Cs$_2$PdCdBr$_6$ (I4/mmm) by HSE (remark: doubtful: two programs disagree under PBEsol) => unit-cell edge length c 11.83 Å
ScNaS2O8 (C2/m) by r²SCAN (remark: doubtful: two programs disagree under PBEsol) => unit-cell edge length c 7.098 Å
PuGe$_2$ (C2/c), +0.75% uniaxial strain along [001] by GGA-PBEsol => unit-cell edge length c 8.383 Å
LaYScAlO6 (R3), -1.5% uniaxial strain along [11-20] by r²SCAN => unit-cell edge length c 13.68 Å, ρ$_{calc}$ 5.326 g cm⁻³, ⟨d$_{NN}$⟩ 2.014 Å, shortest La nearest-neighbour distance 2.297 Å, maximum first-shell bond length around lanthanum 2.318 Å, average strain perpendicular to the loading direction 0.458 %
VMoNi8 (P4/m), -1.6% uniaxial strain along [100] by r²SCAN => unit-cell edge length c 3.512 Å, ρ$_{calc}$ 9.293 g cm⁻³, ⟨d$_{NN}$⟩ 2.469 Å, shortest Ni nearest-neighbour distance 2.456 Å, maximum first-shell bond length around nickel 2.544 Å, average strain perpendicular to the loading direction 0.628 %
LaAgBiF (P4/nmm) by r²SCAN (remark: doubtful) => unit-cell edge length c 9.358 Å
Sr$_4$Sn$_3$O$_{10}$ (I4/mmm), +1.6% biaxial strain in the (100) plane by r²SCAN => unit-cell edge length c 29.30 Å, ρ$_{calc}$ 5.887 g cm⁻³, ⟨d$_{NN}$⟩ 2.191 Å, shortest O nearest-neighbour distance 2.018 Å, maximum first-shell bond length around oxygen 2.077 Å, ε$_⊥$ (normal to the (100) plane) -0.824 %
HfScIr$_2$ (P4$_2$/mmc), +1.2% uniaxial strain along [100] by r²SCAN => unit-cell edge length c 6.662 Å, ρ$_{calc}$ 14.84 g cm⁻³, ⟨d$_{NN}$⟩ 2.801 Å, shortest Hf nearest-neighbour distance 2.795 Å, maximum first-shell bond length around hafnium 2.808 Å, average strain perpendicular to the loading direction -0.859 %
CuNCO (P2$_1$/m) by r²SCAN+D3(BJ) (remark: doubtful) => unit-cell edge length c 5.713 Å
ordered Hf$_{0.5}$Ti$_{0.5}$O$_2$ (I-4m2) by HSE (remark: doubtful: two programs disagree under PBEsol) => unit-cell edge length c 10.06 Å, ⟨d$_{NN}$⟩ (Hf site, 6-fold coordination) 2.053 Å
IrPtAg2Al4 (P4mm), +1.5% uniaxial strain along [100] by r²SCAN => unit-cell edge length c 14.19 Å, ρ$_{calc}$ 9.717 g cm⁻³, ⟨d$_{NN}$⟩ 2.686 Å, shortest Al nearest-neighbour distance 2.584 Å, maximum first-shell bond length around aluminum 3.136 Å, average strain perpendicular to the loading direction -0.545 %
Bi$_2$Se$_3$ (P31c), +2% biaxial strain in the (10-10) plane by r²SCAN => unit-cell edge length c 7.619 Å, ρ$_{calc}$ 6.870 g cm⁻³, ⟨d$_{NN}$⟩ 2.703 Å, shortest Se nearest-neighbour distance 2.676 Å, maximum first-shell bond length around selenium 3.111 Å, ε$_⊥$ (normal to the (10-10) plane) -1.325 %; vs expt.: unstrained Bi2Se3 (tetradymite, R-3m): density = 7.51 g/cm³